Simulation summary

Task: estimate the DD-PBE0 on r2SCAN geometries result for interstitially incorporated Cs in amorphous Si2N2O (defect charge +1, EF at mid-gap, mean over cells (lowest-energy site in each)) (remark: not checked against measurements; a learned potential made the glass; the guest binds to a flaw of the glass in some cells; the glass settled further in some cells).
Answer: incorporation energy relative to an isolated Cs atom -1.48 eV